{"compound": "ZnReNb2", "space_group": "P4/mmm", "method": "HSEsol", "mean atomic volume [Å³/atom]": 16}